Calculated properties

Task: estimate the DFT (PBEsol) result for Mg6Ni2Ag in P-3m1, no. 164.
Answer: density of states N(E) averaged over approximately EF ± 0.2 eV 0.459 states/eV per atom

Q: What does HSE06 hybrid DFT give for NaMnVF6 in P312?
A: The magnetic moment per atom is 0.78 Bohr magnetons per atom.